Calculated properties

formula & symmetry & system & theory & result \\
\hline
BaCa$_3$Pd & No. 221 & - & DFT (r2SCAN) & formation energy -0.32 eV per atom \\
TiSiPo & P4/nmm & - & r2SCAN+rVV10 & theoretical band gap 0.00 eV \\
GaBr$_2$O$_4$(ClO$_2$) & No. 1 & - & HSE06, on the structure from r2SCAN, of the electrons alone, at long wavelengths & refractive index in HSE06 1.658; birefringence in HSE06 0.322 \\
Ho$_2$MgNi$_2$ & No. 127 & element: Mg & DFT (r2SCAN) & mean screening shift of Mg 2p3/2 0.03 eV \\
SrYB4 & P6/mmm & - & r2SCAN, from the optical spectrum & plasma energy of the free electrons 3.69 eV \\
Ni7CuP16 & P-1 & - & r2SCAN, at 300 K with vibrations & volume at 300 K with vibrations by r2SCAN 14.92 Å³ per atom \\
LuBi$_3$O$_4$Cl$_4$ & No. 38 & - & r2SCAN+D4 & magnetic moment 0.00 μB per atom \\
Na$_2$Ti$_2$As$_2$H & No. 139 & - & DFT (PBEsol) & logarithmic mean energy of the phonons that couple 24.4 meV; product of λ and the phonons' mean square energy 169 meV² \\